Simulation summary

- KAlSi (P63/mmc): r2SCAN+rVV10 cell volume per atom 27.9 Å³/atom
- KNi2Te2 (I4/mmm): r2SCAN meta-GGA hyperbolic window width ΔE 0.26 eV, C* 22, perceptual lightness L* 64, colour coordinate a* -16, CIE b* 15, minimum ħω_p over polarizations 0.35 eV